Calculated properties

With r2SCAN+rVV10, we obtain for a (100)-oriented CdHg2S3 surface (No. 36) (HgS termination above CdS) a perpendicular relaxation of the outermost sulfur atoms away from the slab's central plane of 0.02 Å and a perpendicular relaxation of the outermost mercury atoms away from the slab's central plane of -0.29 Å. Calculations on V_Al in rhombohedral perovskite AlBiO3 (Δμ at the growth limit of lowest defect ΔHf) with r2SCAN with HSE06 band edges (remark: further charges may be stable) yield a charge-state -1 formation energy (EF at the VB maximum) of 5.80 eV and a charge-state -3 formation energy (EF at the VB maximum) of 7.37 eV. With r2SCAN+rVV10, we obtain for CoAl2Se4 (R-3m) a strain ε of the layer when freed from the bulk of 0.0 %, a basal spacing of the crystal of 12.81 Å and a nearest atom-pair distance across the interlayer gap of 4.01 Å. Calculations on La_Hg in Hg3MgSe4 (No. 215) with r2SCAN+rVV10 with HSE06 band edges yield a trap level Et − Ev (+/0) of 0.76 eV and a trap depth Ec − Et (+/0) of 0.00 eV. With DFT-r2SCAN, we obtain for the Be_Al–Y_Al complex in AlN a lowest calculated energy vs. the NN pair (charge -1, separation 4.37 Å) of 0.14 eV. With RPA+ on r2SCAN's orbitals, we obtain for diffusion of interstitial Mg in ZnSe (q = +2) (remark: this method missed its lab check) a migration energy barrier for 3D percolation of 0.83 eV. With DFT-r2SCAN, we obtain for the (100) surface of Y5Ir2O12 (C2/m) (ending in 2 Y over 2 O, from the bulk band edges) an ionisation energy of 2.84 eV. Calculations on a disordered solid solution of CaLuAlO4 (No. 62) with DFT-r2SCAN yield an average volume per atom of 11.3 Å^3/atom. With DFT-HSE06, we obtain for the (010) surface of SrLaMnTaO6 (Pc) (ending in O over O, from the bulk band edges) an ionisation energy of 5.76 eV. With r2SCAN+rVV10, we obtain for a (20-21)-oriented hexagonal ZrBaSe3 surface (Se (out of BaSe3) termination above BaSe (out of BaSe3) and Zr and, on the other side, 2 Se (out of BaSe3) termination above Zr, BaSe2 (out of BaSe3) and Zr) a surface energy averaged over both terminations of 0.47 J m-2 and a mean surface stress (fxx + fyy)/2 (tension positive) of 0.6 N/m. Calculations on a (112)-oriented In5PdLa surface (No. 123) (2 In termination above LaPdIn) with DFT-r2SCAN yield a surface energy of 0.73 J m-2. With DFT-r2SCAN, we obtain for the (0001) surface of Hf3Al4C6 (R-3m) (ending in Al over C) a perpendicular relaxation of the outermost aluminum atoms away from the slab's central plane of -0.09 Å. With DFT-HSE06, we obtain for Al_Si in Ac3Si2S8I (No. 15) a trap level Et − Ev (+/-) of 0.95 eV and a trap depth Ec − Et (+/-) of 3.05 eV. Calculations on Bi and Pd on each other's sites in Pd3Bi2S2 (C2/m) (charge: 0) with DFT-r2SCAN yield a site-exchange energy for two neighboring atoms of 2.04 eV. With DD-RSH-CAM, we obtain for V_Te in CaTe3O8 (No. 15) (Wyckoff site 8f, x = 0.22, y = 0.09, z = 0.86) a trap level Et − Ev (2-/4-) of 2.34 eV and a trap depth Ec − Et (2-/4-) of 2.32 eV. With DFT-r2SCAN, we obtain for a (10-11)-oriented Al3PtHf2 surface (No. 166) (PtAl2 termination above Hf and, on the other side, Hf termination above Al) a surface energy averaged over both terminations of 1.90 J m-2 and a mean surface stress (fxx + fyy)/2 (tension positive) of 1.6 N/m. With r2SCAN+rVV10, we obtain for IrTiSe4 (No. 12) an energy of exfoliation of 23.0 meV Å⁻², an E_exf of 80 meV per atom, a monolayer density of states at the Fermi level of 0.62 per eV per atom, a monolayer WF of 5.41 eV and a layer thickness between outermost atomic planes of 3.16 Å. With r2SCAN+rVV10, we obtain for Ca2GeBr6 (No. 162) a ΔHf of -1.71 eV atom⁻¹. With DFT-r2SCAN, we obtain for a (100)-oriented Zr3S surface (No. 63) (Zr3S termination above Zr3S) an azimuthally averaged tensile surface stress of 2.3 N/m. With DFT-r2SCAN, we obtain for a (111)-oriented antifluorite Mg2Ge surface (No. 225) (Mg termination above Ge, from the bulk band edges) an E_vac − E_CBM of 2.79 eV. Calculations on a (100)-oriented Zn4P6N12Se surface (No. 217) (4 N termination above 2 Zn) with DFT-r2SCAN yield a workfunction of 6.18 eV. With r2SCAN+U, we obtain for a (110)-oriented MnPO4 surface (No. 62) (O termination above O and P) an occupied surface-state energy relative to the VBM of 1.01 eV and an azimuthally averaged tensile surface stress of -1.4 N/m. Calculations on the (01-11) surface of Ca10(PO4)6Se (P-3) (ending in half a plane of O over half a plane of Ca, half a plane of O and O) with DFT-r2SCAN yield a perpendicular relaxation of the outermost oxygen atoms away from the slab's central plane of -0.07 Å. With DFT-r2SCAN, we obtain for a disordered solid solution of SrZr0.75Ru0.25O3 (No. 62) an average volume per atom of 13.4 Å^3/atom.